First-principles data

According to PBE, Ge₃N₄ [I4̄3d, no. 220] (remark: doubtful: it includes the strain energy of another functional's geometry) has an energy relative to the P63/m phase of 62.56 meV atom⁻¹.
At the r2SCAN+rVV10 level, cubic Si₃N₄ (remark: doubtful: it includes the strain energy of another functional's geometry) shows an energy relative to the P63/m phase of 140.8 meV atom⁻¹.
According to WC, Sn₃N₄ [I4̄3d, no. 220] (remark: doubtful: it includes the strain energy of another functional's geometry) has an energy relative to the P63/m phase of 7.14 meV atom⁻¹.